Computed values

We ran r2SCAN+rVV10 on NbWS2Se2 [No. 156] and found that its near-Fermi-level density of states (DOS, window half-width ≈ 0.2 eV) is 0.441 states/eV per atom.